Simulation summary

According to transition-state theory on optB88-vdW//r2SCAN+rVV10 (no better than guessing on published processes), the initial uptake of MoO2Cl2 after the inhibitor ethanol (100 Pa; a layer with a one-molecule gap in each cell wherever it stays) on bare Mo(110) vs. AlN(0001) with θ(NH<sub>2</sub>) = 0.75 and θ(NH<sub>3</sub>) = 0.25 per top Al atom (p<sub>precursor</sub> = 10 Pa) (remark: r2SCAN+rVV10 missed its lab check on sticking probabilities; first steps on ideal surfaces, not a film's selectivity; the limits are for a further step that takes 1 s or no time; this approach missed its lab check on selectivity; uptake on AlN is rough; uptake on Mo(110) is rough) has a lower limit of log10 of the uptake rate on Mo(110) over that on AlN (250 °C) of 3.0, a lower limit of log10 of the uptake rate on Mo(110) over that on AlN (400 °C) of 3.7, a lower limit of log10 of the uptake rate on Mo(110) over that on AlN (550 °C) of 4.0, a upper limit of log10 of the uptake rate on Mo(110) over that on AlN (250 °C) of 6.0, a upper limit of log10 of the uptake rate on Mo(110) over that on AlN (400 °C) of 5.9 and a upper limit of log10 of the uptake rate on Mo(110) over that on AlN (550 °C) of 5.9.